Compound	Symmetry	Case	Functional	N(E) within ~0.2 eV of E$_F$ [states/eV per atom]	Energy difference ΔE with respect to the unstrained lattice [meV atom⁻¹]	Mean biaxial stress (tension positive) [GPa]
Al$_2$Ti	Cmmm	(001)-plane biaxial strain: -1.2%	r2SCAN	0.381	3.437	-2.968